Simulation summary

When LiBaP (P-6m2) is calculated with LAK, the volume is 25.9 Å³/atom. We ran r²SCAN+rVV10 on KIO (Cmcm) and found that its formation energy is -1.08 eV per atom. When YbPaOs2 (Fm-3m) is calculated with r²SCAN, the formation energy is -0.19 eV per atom. We ran HSE06 with spin-orbit coupling on half-Heusler NbCoGe and found that its HSE06 direct–fundamental gap difference including SOC is 0.29 eV and its Eg(HSE06) − Eg(HSE06+SOC) is 0.03 eV. We ran PBEsol on Tl2Hg2CdTe4 (Cc) and found that its formation energy is -0.20 eV per atom. When Ba3SrTa2O9 (P-3m1) is calculated with TASK, the calculated bandgap energy is 4.70 eV. When BiUSe (P4/nmm) is calculated with r²SCAN (remark: the magnetic order is undecided), the maximum local magnetic moment is 2.69 μ_B, the saturation magnetization is 0.41 T, the absolute spin polarisation at the Fermi level is 78 % and the ferromagnetic stabilization energy relative to the lowest competing magnetic order is 1 meV per magnetic atom. We ran r²SCAN+D4 on CPO2NF2 (I-4) and found that its volumetric mass density is 2.12 g/cc and its E_compound − E_competing phases is 102 meV atom⁻¹. We ran r²SCAN on CeIrSi3 (I4mm) and found that its volume is 17.6 Å³/atom. When LaAlSiO5 (P31) is calculated with r²SCAN, the r2SCAN-calculated ε_inf is 3.20. When Rb2Mn3Se4 (C222) is calculated with r²SCAN, the volumetric mass density is 4.34 g/cc, the E_compound − E_competing phases is 10 meV atom⁻¹ and the cohesive energy Ec is 3.57 eV per atom. We ran r²SCAN+U on monoclinic beta-LiFeO2 and found that its volume is 9.0 Å³/atom.